Simulation summary

Li and Si co-doped wurtzite AlN (2.08% and 4.17% of cation sites, respectively), unstressed, disorder represented by a single Al<sub>45</sub>Si<sub>2</sub>LiN<sub>48</sub> quasirandom cell; r2SCAN; longitudinal wave velocity along the c axis at constant electric displacement: 11.10 km s⁻¹
ZnO (wurtzite), La content 8.33% of cation sites, compensating cation vacancies 4.17% of cation sites, unstressed, disorder represented by a single Zn<sub>42</sub>La<sub>4</sub>O<sub>48</sub> quasirandom cell; HSE06 (remark: not checked against measurements); longitudinal wave velocity along the c axis at constant electric displacement: 6.10 km s⁻¹
wurtzite GaN with Zn on 8.33% of the cation sites and O on 8.33% of the anion sites, stress-free, one quasi-random Ga44Zn4N44O4 cell; LDA (remark: not checked against measurements); longitudinal wave velocity along the c axis at constant electric displacement: 7.97 km s⁻¹
wurtzite Al0.67Sc0.33N with B on 16.7% of the cation sites, (0001) film at +1% biaxial strain, one quasi-random Al24Sc16B8N48 cell; r2SCAN (remark: not checked against measurements); longitudinal wave velocity along the c axis at constant electric displacement: 8.31 km s⁻¹
wurtzite ZnO with Mg on 25% of the cation sites, with the dopants confined to every second basal plane, stress-free, Zn36Mg12O48 cell; r2SCAN (remark: not checked against measurements); longitudinal wave velocity along the c axis at constant electric displacement: 6.74 km s⁻¹
Mg and V co-doped wurtzite AlN (16.7% and 8.33% of cation sites, respectively), unstressed, disorder represented by a single Al<sub>36</sub>Mg<sub>8</sub>V<sub>4</sub>N<sub>48</sub> quasirandom cell; LDA; longitudinal wave velocity along the c axis at constant electric displacement: 9.72 km s⁻¹
boron-doped wurtzite GaN (8.33% of cation sites), unstressed, disorder represented by a single Ga<sub>44</sub>B<sub>4</sub>N<sub>48</sub> quasirandom cell; r2SCAN (remark: not checked against measurements); longitudinal wave velocity along the c axis at constant electric displacement: 8.27 km s⁻¹
Li and P co-doped wurtzite AlN (4.17% and 4.17% of cation sites, respectively), unstressed, disorder represented by a single Al<sub>44</sub>Li<sub>2</sub>P<sub>2</sub>N<sub>48</sub> quasirandom cell; r2SCAN; longitudinal wave velocity along the c axis at constant electric displacement: 10.95 km s⁻¹